S on Si's site next to Te on Si's site in diamond cubic Si in Fd-3m (net spin 1 μB at charge +1 and 0 μB at charge 0) was studied in DFT (r2SCAN) (remark: depends on the cell's size; such barriers missed their lab check, and real ones can be far lower), where its classical capture barrier from the configuration-coordinate curves (electron capture at charge +1) equals 0.11 eV and its Marcus capture barrier (electron capture at charge +1) equals 0.08 eV.
Within DFT (r2SCAN), Mn incorporated on the Ti sublattice in anatase (titanium dioxide) (spin-polarized, total moment 4 μB at charge state -1 and 5 μB at charge state -2) (remark: the carrier changes its orbital on the way; one charge would lose its carrier to a band; the host also self-traps holes; from an extrapolated curve; such barriers missed their lab check, and real ones can be far lower) is found to have a classical capture barrier from the configuration-coordinate curves (hole capture at charge -2) of 0.37 eV and a Marcus capture barrier (hole capture at charge -2) of 0.92 eV.
The vacancy–S complex (V_C–S_C) in 4H-silicon carbide in P6₃mc, No. 186 (on a hexagonal C lattice site and a quasi-cubic C lattice site, respectively, total spin moment 0 μB in the +2 charge state and 1 μB in the +1 charge state) was studied in DFT (r2SCAN) (remark: from an extrapolated curve; such barriers missed their lab check, and real ones can be far lower), where its classical capture barrier from the configuration-coordinate curves (electron capture at charge +2) equals 0.32 eV.
Within DFT (r2SCAN), vanadium (V, which isn't a vacancy) on Sn's site in rutile SnO2 in P42/mnm (net spin 1 μB at charge 0 and 2 μB at charge -1) (remark: one charge would lose its carrier to a band; such barriers missed their lab check, and real ones can be far lower) is found to have a classical capture barrier from the configuration-coordinate curves (electron capture at charge 0) of 0.55 eV and a classical capture barrier from the configuration-coordinate curves (hole capture at charge -1) of 0.82 eV.
A vacancy on the Sc sublattice in C-type scandium oxide (6-coordinate Sc site, mean Sc–O bond length 2.12 Å, spin-only moments 0 μB (charge -1) and 1 μB (charge -2), charge -2 in a higher-lying local minimum) was studied in DD-r2SCAN (remark: one charge is never the lowest (negative U); a lower electronic state was found; the carrier changes its orbital on the way; one vibration describes it poorly; from an extrapolated curve; such barriers missed their lab check, and real ones can be far lower), where its classical capture barrier from the configuration-coordinate curves (electron capture at charge -1) equals 0.00 eV.
A F interstitial defect in bixbyite indium oxide in Ia3̄, No. 206 (spin-polarized, total moment 2 μB at charge state +1 and 1 μB at charge state 0) was studied in DD-r2SCAN (remark: the same atoms are lower as another defect; from an extrapolated curve; such barriers missed their lab check, and real ones can be far lower), where its classical capture barrier from the configuration-coordinate curves (electron capture at charge +1) equals 0.46 eV and its Marcus capture barrier (electron capture at charge +1) equals 0.83 eV.
Within hybrid DFT (HSE06), Ta on Al's site in wurtzite AlN in P63mc (net spin 2 μB at charge 0 and 3 μB at charge -1) (remark: the carrier changes its orbital on the way; such barriers missed their lab check, and real ones can be far lower) is found to have a classical capture barrier from the configuration-coordinate curves (electron capture at charge 0) of 0.08 eV and a Marcus capture barrier (electron capture at charge 0) of 0.09 eV.
Within hybrid DFT (HSE06), an O antisite on the N site in sinoite (disilicon dinitride oxide) (spin-polarized, total moment 0 μB at charge state +1 and 1 μB at charge state 0) (remark: one charge is never the lowest (negative U); one vibration describes it poorly; such barriers missed their lab check, and real ones can be far lower) is found to have a classical capture barrier from the configuration-coordinate curves (hole capture at charge 0) of 0.87 eV.
The C–B complex (C_N–B_Si) in β-silicon nitride in P6₃/m, No. 176 (3-coordinate N site, mean N–Si bond length 1.74 Å, spin-only moments 1 μB (charge -1) and 0 μB (charge -2), charge -1 in a higher-lying local minimum) was studied in DD-r2SCAN (remark: the pair isn't bound at some charges; such barriers missed their lab check, and real ones can be far lower), where its classical capture barrier from the configuration-coordinate curves (electron capture at charge -1) equals 1.96 eV and its Marcus capture barrier (electron capture at charge -1) equals 1.72 eV.
Within DFT (r2SCAN), Bi incorporated on the La sublattice in hexagonal lanthanum oxide (spin-polarized, total moment 1 μB at charge state -1 and 0 μB at charge state -2) (remark: one charge is never the lowest (negative U); the same atoms are lower as another defect; the host also self-traps holes; such barriers missed their lab check, and real ones can be far lower) is found to have a classical capture barrier from the configuration-coordinate curves (hole capture at charge -2) of 1.47 eV and a Marcus capture barrier (hole capture at charge -2) of 0.91 eV.
Within HISS, the H–S complex (Hᵢ–S_N) in alpha-gallium nitride (overall spin moment 1 μB when the defect charge is +1, 0 μB when it is 0, metastable arrangement when it is +1) (remark: one charge is never the lowest (negative U); the pair isn't bound at some charges; such barriers missed their lab check, and real ones can be far lower) is found to have a classical capture barrier from the configuration-coordinate curves (electron capture at charge +1) of 0.24 eV, a Marcus capture barrier (electron capture at charge +1) of 0.42 eV, a classical capture barrier from the configuration-coordinate curves (hole capture at charge 0) of 0.22 eV and a Marcus capture barrier (hole capture at charge 0) of 0.06 eV.
A C interstitial defect in monoclinic zirconia (overall spin moment 1 μB when the defect charge is +3, 0 μB when it is +2, metastable arrangement when it is +2) was studied in hybrid DFT (HSE06) (remark: one charge is never the lowest (negative U); the host also self-traps holes; such barriers missed their lab check, and real ones can be far lower), where its classical capture barrier from the configuration-coordinate curves (hole capture at charge +2) equals 0.10 eV and its Marcus capture barrier (hole capture at charge +2) equals 0.09 eV.
Within DD-r2SCAN, S on As's site next to a vacancy of As in zinc-blende GaAs in F-43m (net spin 0 μB at charge +2 and 1 μB at charge +1) (remark: one charge is never the lowest (negative U); the pair isn't bound at some charges; the carrier changes its orbital on the way; one vibration describes it poorly; from an extrapolated curve; such barriers missed their lab check, and real ones can be far lower) is found to have a classical capture barrier from the configuration-coordinate curves (electron capture at charge +2) of 0.01 eV.
Si on Al's site next to interstitial H in alpha-Al2O3 in R-3c (net spin 1 μB at charge +1 and 0 μB at charge 0, in a metastable form at charge +1) was studied in hybrid DFT (HSE06) (remark: one charge is never the lowest (negative U); such barriers missed their lab check, and real ones can be far lower), where its classical capture barrier from the configuration-coordinate curves (electron capture at charge +1) equals 0.27 eV, its Marcus capture barrier (electron capture at charge +1) equals 0.23 eV, its classical capture barrier from the configuration-coordinate curves (hole capture at charge 0) equals 0.72 eV and its Marcus capture barrier (hole capture at charge 0) equals 0.25 eV.
The W–Si complex (W_Hf–Si_Hf) in baddeleyite-type hafnium oxide (spin-polarized, total moment 1 μB at charge state +3 and 0 μB at charge state +2) was studied in DD-r2SCAN (remark: the same atoms are lower as another defect; the host also self-traps holes; from an extrapolated curve; such barriers missed their lab check, and real ones can be far lower), where its classical capture barrier from the configuration-coordinate curves (hole capture at charge +2) equals 0.07 eV and its Marcus capture barrier (hole capture at charge +2) equals 0.08 eV.
Within HISS, Na incorporated on the In sublattice in zincblende indium phosphide (spin-polarized, total moment 0 μB at charge state 0 and 1 μB at charge state -1) (remark: the spin is unsure; one vibration describes it poorly; such barriers missed their lab check, and real ones can be far lower) is found to have a classical capture barrier from the configuration-coordinate curves (electron capture at charge 0) of 0.21 eV.